Simulation summary

r²SCAN+rVV10 gives an W monomer on W(100) (remark: probably depends on the cell's size; the slab's magnetism may be an artefact) a distance to the nearest W atom (at the easiest hop's saddle) of 2.37 Å, a height above the clean surface's outermost atom (at the easiest hop's saddle) of 0.89 Å, a Bader charge (at the easiest hop's saddle) of -0.30 e and a magnitude of its Hirshfeld spin moment (at the easiest hop's saddle) of 0.02 μB.